{"compound": "Cs2Pt", "space_group": "Fm-3m", "method": "HSE06", "computed smallest direct gap [eV]": 2.244}
{"compound": "NbW", "space_group": "Cmmm", "method": "r2SCAN", "density of states within about 0.2 eV of the Fermi level [states/eV per atom]": 0.668, "mean Fermi velocity [10⁵ m/s]": 7.090, "shear modulus (Hill average) [GPa]": 71.75, "Young's modulus (Hill average) [GPa]": 196.1, "Poisson's ratio (Hill average)": 0.367, "longitudinal speed of sound in a polycrystal [km/s]": 4.988}